First-principles data

Within PBEsol, Ge4TiSnO8 (space group P2/m) (keeping the Ge4HfSnO8 lattice) is found to have an average nearest-neighbor distance ⟨dNN⟩ of 1.996 Å and a mean Ti-site bond distance (CN = 6) of 2.002 Å.